DFT results

compound, space group, system, measured, method, result
Nb₄AuNaBr₄F₂₄, P-1, -, -, rev-vdW-DF2, density ρ 3.75 g/cm³; decomposition energy ΔEd (compound minus competing phases) 24 meV/atom
vanadium dioxide(M), -, -, "formation enthalpy -344 kcal/mol for V2O4, or -2.49 eV/atom (298 K)", r²SCAN+U, ΔHf -2.46 eV/atom
Ba2SrSiO, Pnma, -, -, r²SCAN+rVV10, V/N 28.8 Å³ per atom
BiGaO3, Pcca, (010) surface, -, r2SCAN, VBM depth below vacuum 4.89 eV
MnAgF₆, P-1, -, -, r²SCAN+U, ΔHf -2.08 eV/atom
CoCu₂SbO₅, P-1, -, -, r²SCAN+U+rVV10, magnetization M 0.00 μB per atom
Cr₂GeO₅, C2/c, -, -, r²SCAN+U, maximum on-site magnetic moment 2.33 μ_B; net magnetization 0.00 T; E(lowest non-FM order) − E(FM) -44 meV per magnetic atom
Ni₄YPSe₄, R3, -, -, r²SCAN+rVV10, density ρ 5.84 g/cm³; decomposition energy ΔEd (compound minus competing phases) 75 meV/atom; cohesive energy of the solid 4.63 eV/atom; D(EF) 0.40 per eV per atom